Computed values

At the r2SCAN+rVV10 level, wurtzite-structure Al0.75Sc0.25N with 8.33% of its cation sites occupied by La ((0001) film, +3% biaxial strain, one Al32Sc12La4N48 SQS) shows a density of 3.712 g/cm3, an effective polar phonon wavenumber perpendicular to c of 522 cm-1 and an ω_eff,∥ of the polar phonons (∥ c) of 403 cm-1.
According to r2SCAN+rVV10, monoclinic (P21/c) ZrO2 with Sc on 6.25% of the cation sites and Mo on 3.12% of the cation sites (stress-free, one quasi-random Zr29Sc2MoO64 cell) has an average QTAIM atomic charge of Sc of 2.12 e, an average QTAIM atomic charge of Zr of 2.68 e, an average QTAIM atomic charge of Mo of 2.85 e and an average QTAIM atomic charge of O of -1.33 e.